Task: estimate the PBEsol on HSE06 geometries result for the Ca_Al–Hf_Al center in wurtzite aluminium nitride (P63mc) (charge +1, spin 1/2, about C1 symmetry, nucleus: N with 4 Al at 1.85 to 1.90 Å, 2.78 Å from the atom with the most spin).
Answer: isotropic ¹⁴N hyperfine coupling a 1.72 MHz, axial ¹⁴N hyperfine coupling b (A∥ = a + 2b) 3.25 MHz, quadrupole coupling eQVzz/h of ¹⁴N 0.10 MHz and net spin on the atom (in its Voronoi cell) 0.061 electrons